Calculated properties

elementary step SiH$_4$* → SiH$_3$* + H* on the Ru(0001) surface precovered by 3.1 Me-amd nm⁻², 1.59 nm² cell, Me-amd: N,N'-dimethylacetamidinate by harmonic transition-state theory on r2SCAN+rVV10//rev-vdW-DF2 (remark: the same calculation in rev-vdW-DF2 missed its lab check on clean surfaces' barriers) -> common logarithm of the rate constant of the back reaction in s⁻¹ per site, at 300 °C and unit coverages 6.6